First-principles data

Ni3Pt [Pmmm], +2.4% uniaxial deformation along [010] by MEAM (force field) => E_strained − E_unstrained 2.910 meV/atom, stress along the uniaxial loading direction (positive for tension) 3.275 GPa